Calculated properties

* Co2Rh3 [P-3m1], (01-11) surface: r2SCAN surface energy 2.1 J/m^2